Simulation summary

crystal	symmetry	theory	g(E_F) [per eV per atom]
Sr₂MgAu₃In₄	P4̄m2	r²SCAN	0.48
MnRh4Ga3	R-3m	r²SCAN	0.17
CrNi₇	Fm3̄m	r²SCAN	1.26
Y5Au2Bi	I4/mcm	r²SCAN	0.87
La2AuZn3	Fmmm	r²SCAN	0.76
Mg₂IrSn	P6₃/mmc	r²SCAN	0.37
Heusler ScPt₂Sn	-	r²SCAN	0.47
Y2ScPtGa3Ge2	Amm2	r²SCAN	0.46
Eu₂GaI	P2₁/m	r²SCAN+rVV10	0.48
CaSc₃Al₈	P3m1	r²SCAN	0.63
Gd2RuGa6	Fm-3m	r²SCAN	0.53
CaLa₂Pd₄Al₃	P4̄m2	r²SCAN	0.73
Zn₇Ga	I4/mmm	r²SCAN	0.28
Ag₂CrF₆	P1̄	r²SCAN+U	0.084
Tb₄FeGa₁₂	Im3̄m	r²SCAN	0.25
SrMgCuSi₂	I4̄m2	r²SCAN	0.22